DFT results

| Crystal | Space group | System | Theory | Remark | Hole effective mass m_h* harmonically averaged over directions [m_e] |
|---|---|---|---|---|---|
| BaSrHf2O6 | P4/mmm | -2% biaxial strain in the (001) plane | PBEsol | doubtful | 1.237 |